- single Mn atom adsorbed on the bare (001) surface of W$_{2}$N in the tetragonal β-Mo$_{2}$N structure, including any reaction with the surface: DFT (PBEsol) (remark: the same calculation in r2SCAN+rVV10 missed its lab check; it reacts with the surface, and a lower structure may well be missing; the surface is metastable, as it has a lower form) single-atom adsorption strength relative to the gas-phase atom (higher = more strongly bound) 4.51 eV
- single In atom adsorbed on clean NiAl(110), unreacted with the surface: RPBE (remark: the same calculation in r2SCAN+rVV10 missed its lab check) single-atom adsorption strength relative to the gas-phase atom (higher = more strongly bound) 2.19 eV
- single W adatom on bare hexagonal La2O3(0001), unreacted with the surface: HSE06+D3(BJ)//r2SCAN+rVV10 (remark: the same calculation in r2SCAN+rVV10 missed its lab check) single-atom adsorption strength relative to the gas-phase atom (higher = more strongly bound) 2.21 eV
- isolated Sb adatom on W(110) with a 0.5 ML (2×1) overlayer of O occupying threefold hollow sites, unreacted with the surface: DFT (PBEsol) (remark: the same calculation in r2SCAN+rVV10 missed its lab check) single-atom adsorption strength relative to the gas-phase atom (higher = more strongly bound) 3.70 eV
- lone Bi ad-atom on Ag(111), unreacted with the surface: RPBE (remark: the same calculation in r2SCAN+rVV10 missed its lab check) single-atom adsorption strength relative to the gas-phase atom (higher = more strongly bound) 1.87 eV
- lone Re ad-atom on Al(111), unreacted with the surface: r2SCAN+rVV10 (remark: this method missed its lab check) single-atom adsorption strength relative to the gas-phase atom (higher = more strongly bound) 4.12 eV
- single Fe adatom on Si(111) passivated by one CH$_{3}$ per top-layer Si atom, unreacted with the surface: r2SCAN+rVV10 (remark: this method missed its lab check; may include a change of the surface itself; an atom lies within the surface) single-atom adsorption strength relative to the gas-phase atom (higher = more strongly bound) 3.21 eV
- one Mo adatom on the clean monoclinic WO$_{3}$(001) surface, unreacted with the surface: HSE06+D3(BJ)//r2SCAN+rVV10 (remark: the same calculation in r2SCAN+rVV10 missed its lab check; an atom lies within the surface; rests on an intact structure that is metastable against reacting with the surface) single-atom adsorption strength relative to the gas-phase atom (higher = more strongly bound) 3.83 eV
- a single Ti adatom on monolayer 1T-PtSe2, including any reaction with the surface: HSE06+D3(BJ)//r2SCAN+rVV10 (remark: the same calculation in r2SCAN+rVV10 missed its lab check; an atom lies within the surface; it reacts with the surface, and a lower structure may well be missing) single-atom adsorption strength relative to the gas-phase atom (higher = more strongly bound) 5.50 eV
- a single Fe adatom on monolayer 1T-HfS2, unreacted with the surface: DFT (PBEsol) (remark: the same calculation in r2SCAN+rVV10 missed its lab check) single-atom adsorption strength relative to the gas-phase atom (higher = more strongly bound) 4.67 eV
- a single Mg adatom on bare RuO2(110), unreacted with the surface: r2SCAN+rVV10 (remark: this method missed its lab check; the slab's magnetism may be an artefact) single-atom adsorption strength relative to the gas-phase atom (higher = more strongly bound) 3.53 eV
- single Mg atom adsorbed on clean InP(110), unreacted with the surface: r2SCAN+rVV10 (remark: this method missed its lab check; the intact adatom is only metastable) single-atom adsorption strength relative to the gas-phase atom (higher = more strongly bound) 1.82 eV